Simulation summary

According to r2SCAN with HSE06 band edges, the ZnO(0001)/RhSb interface (remark: this method failed its lab check) has an n-type Schottky barrier height of -0.19 eV and a p-type Schottky barrier height of 2.69 eV.
According to DFT-r2SCAN, a-P0.9B0.1O2.4 on a Ge substrate (remark: a learned potential made the glass; this method failed its lab check) has an insulator density of 1.824 g/cc and an ε∞ of the gate dielectric of 1.927.
At the r2SCAN+rVV10 with HSE06 band edges level, rhombohedral BaTiO3(11-20)/ScAlO3(100) shows a barrier height for holes going from the film to the substrate of 0.75 eV and a barrier height for electrons going from the substrate to the film of -2.11 eV.
At the r2SCAN+rVV10 with HSE06 band edges level, single-layer WSSe (S side down) supported on Td-MoTe2 (remark: this method failed a lab check: a barrier's change between two contacts, against spectra) shows an n-type Schottky barrier height of 0.717 eV and a p-type Schottky barrier height of 1.213 eV.
At the r2SCAN+rVV10 with HSE06 band edges level, monolayer WS2 on In(001) (remark: this method failed a lab check: a barrier's change between two contacts, against spectra) shows an n-type Schottky barrier height of 0.492 eV and a p-type Schottky barrier height of 1.575 eV.
At the r2SCAN+rVV10 level, P-4m2 Si3Ge(112) [diamond structure (110)] on F-43m VFeSb(110) shows a separation work of 3.30 J/m², a minimum distance across the interface d_min of 2.24 Å and a potential step due to the interface dipole of 0.48 eV.
According to r2SCAN+rVV10 with HSE06 band edges, the YAg(100)/triclinic HfZrO4(001) [baddeleyite (001)] interface (remark: this method failed a lab check: a barrier's change between two metals on one substrate) has an n-type Schottky barrier height of 0.74 eV and a p-type Schottky barrier height of 4.63 eV.
According to r2SCAN+rVV10, V3Ge(100) on top of Ag2GeS3(100) (remark: this method failed a lab check: work of separation) has a separation work of 3.00 J/m².
At the r2SCAN with HSE06 band edges level, the AlN(0001)/PdIn interface (remark: this method failed its lab check) shows an n-type Schottky barrier height of 2.65 eV and a p-type Schottky barrier height of 2.95 eV.
At the r2SCAN+rVV10 with HSE06 band edges level, the PtSn(10-10)/ZrGeTe4(010) interface (remark: this method failed a lab check: a barrier's change between two metals on one substrate) shows an n-type Schottky barrier height of 0.35 eV and a p-type Schottky barrier height of 0.29 eV.
According to r2SCAN+rVV10, TaRu(111) on top of Au2O3(110) (remark: this method failed a lab check: work of separation) has a separation work of 8.46 J/m².
At the DFT-r2SCAN level, the AlN(000-1)/VSb2 interface shows an interfacial energy per unit area (γ_int) of 2.03 J/m².
At the r2SCAN+rVV10 level, Al(110) on top of Si3Ge(112) [diamond structure (110)] (remark: this method failed a lab check: work of separation) shows a separation work of 1.90 J/m².
According to a dielectric-dependent hybrid+SOC, the interface of β-(In0.125Ga0.875)2O3 with β-(Al0.125Ga0.875)2O3 (substrate: β-(Al0.125Ga0.875)2O3(001)) (remark: this method failed a lab check: barrier for holes) has a barrier height for holes going from the first layer to the second layer of 0.004 eV.
According to r2SCAN with HSE06 band edges, NiAs on BP(001) (remark: this method failed a lab check: a barrier's change between two contacts on one III–V crystal; this method failed a lab check: a barrier's change between two nitrides or other such compounds on Si or Ge) has an n-type Schottky barrier height of 1.37 eV and a p-type Schottky barrier height of 0.57 eV.
At the r2SCAN+rVV10 level, the interface between Sb(0001) and Mo2N(100) shows an ideal work of separation (W_sep) of 1.52 J/m², a contact angle (CA) of 0 deg and an interfacial distance of 2.37 Å.
At the r2SCAN+rVV10 with HSE06 band edges level, P-3m1 HfSe2(0001) on R3m MoS2(0001) shows a barrier height for holes going from the film to the substrate of -0.02 eV and a barrier height for electrons going from the substrate to the film of -0.43 eV.
According to DFT-r2SCAN, a-SiO2 covered by AuMo (remark: a learned potential made the glass) has an effective work function (EWF) of 4.253 eV, a metal work function after separation from the dielectric of 4.611 eV and a work of separation W_sep without relaxation of 0.214 J/m².
According to DFT-r2SCAN, the AlN(000-1)/Ti2AlN interface has an interfacial energy per unit area (γ_int) of -0.75 J/m².
At the DFT-r2SCAN level, the ZnO(10-10)/HfZn2 interface shows an interfacial energy per unit area (γ_int) of -0.30 J/m².
At the HSE06+SOC level, the interface of Ge with MgSSe (Se content 31.25%) (substrate: Ge(110)) shows a barrier height for holes going from the first layer to the second layer of 2.837 eV, a calculated band gap Eg of the first layer of 0.716 eV and a calculated band gap Eg of the second layer of 3.992 eV.
At the DFT-r2SCAN level, N in place of Si at the interface of C49-TiSi2(010) on Si(001) (1.69×10¹⁴ per cm²) (remark: another sort of site lies lower; an idealized interface; this method failed its lab check) shows a ΔφBn, doped minus clean interface of -0.01 eV.
According to DFT-r2SCAN, a-HfO2 covered by crystalline Ag, interfacial oxygen 7 nm⁻² (remark: a learned potential made the glass) has a metal work function after separation from the dielectric of 5.325 eV and a work of separation W_sep without relaxation of 3.218 J/m².
According to DFT-HSE06, H_i at the Ge/Si(111) heterointerface (1.95×10¹⁴ atoms/cm²) has an energy of an interstitial in bulk Si relative to the main interface site of 0.04 eV, an energy of the interstitial configuration at the interface, measured from the primary interface site of -0.01 eV and an energy of an interstitial in bulk Ge relative to the main interface site of 0.04 eV.
According to r2SCAN with HSE06 band edges, the Si(001)/Y2Au interface (remark: this method failed its lab check) has an n-type Schottky barrier height of 0.11 eV and a p-type Schottky barrier height of 1.01 eV.
According to DFT-r2SCAN, a-HfO2 covered by largely disordered Ni3Ti, interfacial oxygen 7 nm⁻² (remark: a learned potential made the glass; this method failed its lab check) has an effective work function (EWF) of 4.410 eV.
According to r2SCAN+rVV10, PdS2(001) on top of AlInN2(100) [wurtzite (11-20)] has a separation work of 0.81 J/m², a minimum distance across the interface d_min of 2.49 Å and a potential step due to the interface dipole of -0.50 eV.
At the DFT-r2SCAN level, the 6H-SiC(0001)/CoGa3 interface shows an interfacial energy per unit area (γ_int) of 1.76 J/m².
At the r2SCAN+rVV10 with HSE06 band edges level, the V2AlC(0001)/ZrCoBi(110) interface (remark: this method failed a lab check: a barrier's change between two metals on one substrate) shows an n-type Schottky barrier height of 0.35 eV and a p-type Schottky barrier height of 0.95 eV.
According to r2SCAN+rVV10 with HSE06 band edges, the Mo3Ge(110)/AgAlTe2(110) interface (remark: this method failed a lab check: a barrier's change between two metals on one substrate) has an n-type Schottky barrier height of 0.89 eV and a p-type Schottky barrier height of 1.07 eV.
According to DFT-r2SCAN, the c-BN(110)/Ta3Sn interface has an interfacial energy per unit area (γ_int) of 3.31 J/m².
At the r2SCAN+rVV10 with HSE06 band edges level, rhombohedral CuAlO2(01-12)/Ba2ZnN2(001) shows a barrier height for holes going from the film to the substrate of -1.12 eV and a barrier height for electrons going from the substrate to the film of 1.20 eV.